Calculated properties

Formula  Space group  System  Method  Computed Eg [eV]
NbIrCo2  P4/mmm  +1.6% biaxial strain in the (110) plane, other dimensions held  HSEsol  0.00